Computed values

SiH3SiHSiH3 adsorbed on the (131) surface of C54-phase TiSi2 with mixed Si/Ti termination (lattice parameters a < b < c) | rev-vdW-DF2 | shortest Si_ads–Si_surf distance 2.36 Å | nearest surface Ti distance from adsorbate Si 2.64 Å | nearest surface Ti distance from adsorbate H 1.84 Å | maximum Si–H bond distance in the adsorbate 1.67 Å | longest Si–Si bond in the adsorbed species 2.60 Å